Computed values

r2SCAN, from the elastic constants gives SiTeS (space group P2$_1$/c, #14) a longitudinal sound velocity v$_l$ (polycrystalline average) of 2.10 km s⁻¹, a S-wave velocity V$_S$ of the polycrystalline aggregate of 1.18 km s⁻¹ and an elastic Debye temperature of 102 K.
r2SCAN meta-GGA gives Be$_4$TeO$_7$ (space group F$\bar{4}$3m, #216) an electronic part of the relative permittivity at the r²SCAN level of 3.13.